Calculated properties

When a Hf3Sb gate on a-SiO2 is calculated with DFT (r2SCAN) (remark: a learned potential made the glass), the ideal work of separation with unrelaxed surfaces is 1.192 J/m2.

We ran DFT (r2SCAN) on a Mo3La gate on a-SiO2 (remark: a learned potential made the glass) and found that its ideal work of separation with unrelaxed surfaces is 1.831 J/m2.